Calculated properties

Formula	Symmetry	System	Method	Remark	Result
cubic AsB	-	P at an interstitial site (P$_{\mathrm{i}}$), 1×10²⁰ cm⁻³ of defects in the +1 charge state, neglecting phonon-carrier scattering	r2SCAN + T-matrix and Boltzmann transport	this method missed its lab check on dopants that give free carriers	mean defect scattering rate of 1.5 THz phonons 26 ns⁻¹; mean defect scattering rate of 2 THz phonons 300 ns⁻¹; mean defect scattering rate of 3 THz phonons 54 ns⁻¹; mean defect scattering rate of 4 THz phonons 100 ns⁻¹; mean defect scattering rate of 6 THz phonons 83 ns⁻¹; mean defect scattering rate of 8 THz phonons 76 ns⁻¹
initially clean NiAl(110) after adsorption of 13.0 N atoms per nm²	-	surface area of 0.92 nm² per cell	RPBE//r2SCAN+rVV10	a rebuilt layer, which a real surface needn't reach; its electronic state is in doubt; r2SCAN+rVV10 missed its lab check on level shifts; r2SCAN+rVV10's magnetism here may be an artefact	work-function difference, modified minus unmodified surface -0.71 eV
amorphous gallium zinc oxide with an atomic Ga:Zn ratio of 5:1	-	O atom (bonded to 3 Ga; 3.89 Å from the defect) at an O vacancy with one H 2.4 Å away (charge -1; as H on metal; the missing O was bonded to 2 Ga and 1 Zn; the metals nearest to the vacant site are Ga at 1.5 Å, Zn at 1.7 Å, Ga at 2.1 Å, Ga at 2.6 Å and Ga at 2.9 Å)	HSE06 on r2SCAN geometries	such values missed their lab check; a learned potential made the glass; metals trap two of the electrons	oxygen-17 quadrupolar coupling C_Q 5.75 MHz
monoclinic HfO$_2$	-	Lu replacing Hf next to S replacing O (Lu$_{\mathrm{Hf}}$–S$_{\mathrm{O}}$), charge +1, on the O site with 3 Hf at 2.04 to 2.14 Å, atom: S with 1 O at 1.72 Å, 3 Hf at 2.51 to 2.67 Å and 1 Lu at 2.69 Å, part of the defect	PBEsol ΔSCF on r2SCAN geometries	such values missed their lab check, which had only other elements	S 2p BE shift referenced to the sulfur-on-oxygen defect with charge 0 2.70 eV
an SnS-type monolayer of SiGeSeTe (Si and Se above, Ge and Te below)	-	in a form with the polar displacement turned along the zigzag axis, on the polar form's lattice	DFT-LDA	not checked against measurements; the gap closes away from the polar form, so it's sensitive to the k-mesh; the gap closes, so it's sensitive to the k-mesh	ΔE vs. the polar structure 67.89 meV per 4-atom cell
HCl-loaded (6.1 per nm²) GaN(10$\bar{1}$0) with one NH$_2$ bound to each top Ga and one H bound to each top N	-	removal of one surface atom as NH3(g), surface area of 0.99 nm² per cell	RPBE//r2SCAN+rVV10	not checked against measurements; an upper bound	energy of removal at the most favourable site found, using surface ligands where any are needed -0.05 eV
bilayer of GaSe-type GaInSe2 (Se-Ga-In-Se from the bottom) on ZrSe2 in AbC CaaC stacking	-	registry given bottom first, anions in caps, strained to a shared lattice constant a	HSE06-D3(BJ) on r2SCAN+rVV10 geometries	not checked against measurements	ΔV (top vacuum − bottom vacuum) -196.0 mV
Al$_2$Ti	Cmmm, #65	N at an interstitial site next to a missing Al atom (N$_{\mathrm{i}}$–v$_{\mathrm{Al}}$), vacancy on the 2d Al site, in a hole beside the vacant site, with the a axis shorter than b	RPBE	not checked against measurements	formation energy relative to the most stable N site in the extreme Al-rich limit, where a native defect has zero formation energy 1.69 eV; formation energy relative to the most stable N site in the extreme Ti-rich limit, where a native defect has zero formation energy 0.99 eV; defect formation energy relative to the lowest-energy N site, with chemical potentials halfway between their extremes 1.34 eV